{"compound": "InAlPSb", "space_group": "P2221", "method": "PBE0-1/3", "volume [Å³/atom]": 26.8}
{"compound": "ScCuZnAl", "space_group": "F-43m", "method": "HSE12", "volume [Å³/atom]": 15.6}
{"compound": "intermetallic Sr2IrPt3Al4", "space_group": "P-4m2", "method": "PBEsol", "volume [Å³/atom]": 19.1}
{"compound": "Sb2STe2", "space_group": "P2/m", "system": "[010] axis strained uniaxially by -1%", "method": "r2SCAN+rVV10", "volume [Å³/atom]": 30.1}